bare InP(110) surface, reaction Zn(CH3)2(g) → ZnCH3* + CH3* (dissociative adsorption; ZnCH3 goes to the P atom and CH3 to the In atom) at two top atoms that surface each other across a trough (bare In and bare P), 1.47 nm² cell / r²SCAN+rVV10 / d(Zn-P) of the new bond, product: 2.28 Å / d(C-In) of the new bond, product: 2.22 Å